DFT results

According to strained cells' stresses (r²SCAN+rVV10), Ag2BeGeTe4 in I-4, No. 82 (temperature: 600, bands: hse06, carriers: electrons, doping: 19) has a longitudinal elastic modulus (AMSET input) of 76 GPa.